Calculated properties

According to DFT-LDA, perovskite-phase BaZrO3 with 1 nitrogen and 1 fluorine co-substituted for oxygen in every 8 formula units (lowest arrangement found, stress-free, space group Pmm2, pseudocubic axes a ≤ b ≤ c) (remark: not checked against measurements; its symmetry isn't settled) has a lattice parameter along the a axis of 4.133 Å, a b-axis length of 4.156 Å, a length of lattice vector c of 4.170 Å, a V_cell/Z of 71.63 Å³ and an average bond angle at the anions bridging octahedra of 170.2 deg. According to r2SCAN meta-GGA, interstitial Si near the interface of HfO2/SiO2 on Si(001) (1.7 Å into the amorphous SiO2 from interface 2, the first interface of SiO2 with HfO2, bonded to 2 O at charge +2, bonded to 3 O + 1 Si at charge 0) (remark: one site in one model; shallow levels aren't counted; includes a wider rearrangement of the stack) has a stable charge q for E_V ≤ E_F ≤ E_C of Si of 2 e. According to r2SCAN meta-GGA, F on O's site next to Sc on Mg's site in MgO (space group Fm-3m) (in its lowest form at each charge) (remark: the spin is unsure; the supercell may bias an open shell's anisotropy; not checked against measurements) has a (dE_f/dε_∥)_min over orientations, (001) biaxial strain, tension positive, q = 0 of -228 meV/%, a max. slope of formation energy vs. (001) biaxial tensile strain across orientational variants of the defect, charge 0 of -168 meV/%, a minimum ∂E_form/∂ε over orientations, uniaxial tension along [110] with lateral relaxation, charge state 0 of -136 meV/% and a rate of change of the formation energy with uniaxial-stress tensile strain along [110], q = 0, highest value over orientations of -47 meV/%. According to DD-r2SCAN, interstitial W in monoclinic HfO2 (space group P21/c) (net spin 0 μB at charge +2 and 1 μB at charge +1) (remark: a lower electronic state was found; such values missed their lab check) has an emission linewidth at 0 K for electron capture by the +2 charge state of 0.42 eV. According to HSE06 hybrid DFT, interstitial B in α-quartz SiO2 (space group P3221) (net spin 0 μB at charge -1 and 1 μB at charge -2, in a metastable form at charge -2) has a configuration-coordinate difference ΔQ between the q = -1 and q = -2 equilibrium geometries of 3.50 amu^½ Å and a maximum atomic displacement between charge states -1 and -2 of 0.47 Å. At the r2SCAN meta-GGA level, diffusion of the interstitial B along the Σ5 (310)[001] symmetric tilt grain boundary in fluorite NiSi2 (remark: not checked against measurements; some host atoms leave their sites in the lowest form) shows a defect segregation energy, E_seg, from the NiSi2 bulk to the boundary (negative for attraction) of -3.37 eV. At the ωB97M-V//r2SCAN+rVV10 with a CCSD(T) cluster correction level, the reaction Si-H* + InMe3 → Si-InMe2* + CH4 (ligand exchange on a hydrogen-ended surface) on Si0.5Ge0.5(100)-(2×1), with one H on each dimer atom (1.22 nm² cell) (remark: not checked against measurements; one random arrangement of the alloy) shows a ΔE_ads before reaction (negative if bound) of -0.59 eV, an energy change on going from the separated reactants to the separated products of -1.24 eV, an energy of the adsorbed products relative to the separated reactants, before desorption of -1.40 eV and an energy needed to release the adsorbed product into the gas phase of 0.16 eV. At the PBEsol (partly with r2SCAN force constants) + T-matrix level, a Mo interstitial in GaAs (neutral) (remark: not checked against measurements; from a small supercell, whose images affect the defect strongly; the force constants are rough) shows a first (lowest) phonon-scattering resonance frequency, from phase shifts, whether sharp or broad of 1.6 THz. According to RPBE, N in an interstitial site at the Σ5 (310)[001] symmetric tilt grain boundary of fcc Cu (one N atom per 0.20 nm² of boundary, pulled along its normal at 0 K with the lateral lattice held, 40-site bicrystal 3.6 Å across at its narrowest with boundaries 12 Å apart, strain counted from the clean bicrystal's length, tension positive) (remark: not fully relaxed) has a normal component of stress at 15% extension of 6.0 GPa. At the r2SCAN meta-GGA level, an O atom (bonded to 2 In and 1 Ga; 3.05 Å from the defect) at an O vacancy (charge +2; the missing O was bonded to 2 In and 1 Ga; nearest metals Ga at 2.0 Å, In at 2.1 Å, In at 2.5 Å, In at 3.0 Å and In at 3.2 Å) in amorphous In-Ga oxide (In:Ga = 1:2) (remark: such values missed their lab check; a learned potential made the glass) shows a ¹⁷O C_Q of 6.09 MHz and an asymmetry parameter of the nuclear quadrupole interaction of 0.55. According to r2SCAN meta-GGA, CdSe (space group F-43m) (in shear on (111) along [1-10], other stresses relaxed) has a relative volume change at 1.4% shear strain of 0.0 %, a relative volume change at 3.5% shear strain of -0.1 %, a relative volume change at 7% shear strain of -0.2 %, a relative volume change at 10.5% shear strain of -0.5 %, a relative volume change at 14% shear strain of -0.9 % and a relative volume change at 17.5% shear strain of -1.4 %. According to r2SCAN meta-GGA, a pair made of As incorporated on the N sublattice and B incorporated on the Ga sublattice in GaN (charge +2, C1 symmetry, local vibrational mode: the 5th highest of 8, mainly a stretch of As-B, in a phonon gap) has a fractional contribution to the kinetic energy of the mode from one nitrogen atom located 1.54 Å from the defect boron of 0.35, a proportion of the vibrational mode's kinetic energy localised on the boron of the defect of 0.30, a fractional contribution to the kinetic energy of the mode from one nitrogen atom located 1.55 Å from the defect boron of 0.12, a fractional contribution to the kinetic energy of the mode from one nitrogen atom located 1.53 Å from the defect boron of 0.07 and an inclination to the c axis of the motion of the boron atom in the defect of 64 deg. At the PBEsol on HSE06 geometries level, Sn on C's site next to a vacancy of C in C (space group Fd-3m) (charge +1, spin 1/2, about C2h symmetry, nucleus: C with 4 C at 1.52 to 1.55 Å, 2.41 Å from the atom with the most spin, mean of 4 alike) (remark: not a gapped ground state in this method) shows a ¹³C Fermi contact term a of 6.31 MHz, a dipolar ¹³C hyperfine coupling constant T (A∥ = a_iso + 2T) of 1.95 MHz and a N↑ − N↓ in the atom's Voronoi cell of 0.013 electrons. At the DD-r2SCAN level, Ca on Al's site next to S on N's site in wurtzite AlN (space group P63mc) (in its lowest form at each charge) (remark: the pair may not be bound; not checked against measurements) shows an E(2+/+) - E_VBM of 0.73 eV, a pressure coefficient of the (+2/+1) charge transition level with respect to the valence band edge of -4 meV/GPa and a pressure coefficient of E_C − ε(+2/+1) of 48 meV/GPa. At the optB86b-vdW on r2SCAN geometries level, Os incorporated on the Ru sublattice in Ru2Al3 (space group I4/mmm) (rich limits set by the pure elements or spontaneous vacancies, ignoring other compounds) (remark: not checked against measurements) shows a solution energy of Os under Ru-rich conditions, relative to bulk Os of 0.50 eV and a solution energy of Os under Al-rich conditions, relative to bulk Os of -1.17 eV. At the HSE06 ΔSCF on r2SCAN geometries level, an O atom (of a hydroxyl; neighbours Zn at 2.01 Å (which has 4 O), Zn at 2.13 Å (4 O), In at 2.28 Å (5 O); H at 1.031 Å; 1.03 Å from the defect) at interstitial H (charge -1; as a hydroxyl; nearest metals Zn at 2.3 Å, In at 2.5 Å, Zn at 2.5 Å, In at 2.7 Å and In at 3.0 Å) in amorphous InGaZnO_x (In/Ga/Zn molar ratio 3/1/1) (remark: a learned potential made the glass; metals trap two of the electrons, and in HSE06 such forms are almost never as stable as charge +1; without the cell's charged background, about 0.2 eV higher per unit of positive charge) shows a ΔBE(O 1s) relative to the O mean in the defect-free film of 0.57 eV.